First-principles data

Compound  Symmetry  Case  Method  Remark  Net spin moment of the cell [μB]  Largest spin moment on one atom [μB]
CdZnS2  P3m1  Bi substituting for S (next to 3 Cd and 1 Zn), 1 in 18  DFT-PBEsol  doubtful: the moment doesn't fit the electron count, so bands are partly filled on this k-mesh  0.777  0.212